DFT results

Cu7Ge3 [C2/m, No. 12]
functional: r2SCAN, for the best-conducting or the mean polarisation
energy of the lowest plasmon for the best-conducting or the mean polarisation: 17.13 eV

LiSbTeO6 [R3, No. 146], temperature: 300
functional: r2SCAN meta-GGA
lattice thermal conductivity along c at 300 K by the Boltzmann equation in r2SCAN: 23.18 W/(m K)

alpha-zinc pyrovanadate
functional: r2SCAN meta-GGA
electronic permittivity: 4.15
lowest optical vibration at Γ: 73 cm⁻¹
highest vibration at Γ, with the longitudinal shift: 997 cm⁻¹
mean frequency of the polar vibrations: 245 cm⁻¹

Sc2GeTe4 (40-1) [C2/m, No. 12]
functional: r2SCAN+rVV10
surface energy: 0.4 J/m²

Gd2W3O12 [Pbcn]
functional: r2SCAN+U
remark: the magnetic order is undecided
largest atomic moment: 6.86 μB
magnetisation: 0.00 T
lead of parallel spins over the best other order: 0.0 meV per magnetic atom

Au5K [P6/mmm, No. 191]
functional: r2SCAN meta-GGA
magnetic moment: 0.0 μB per atom

rubidium trisulfide (Rb2S3) [Cmc21, No. 36]
functional: a photodiode's simulation (drift-diffusion, with HSE06's gap and AMSET on r2SCAN's bands)
photodiode bandwidth: 1.80 GHz
bandwidth-efficiency product: 1.80 GHz
saturation current density: 103.7 A/cm²
quantum efficiency at 266 nm: 100 %

foordite tin niobate
functional: r2SCANh
remark: without LO-TO splitting
highest zone-center phonon: 913 cm⁻¹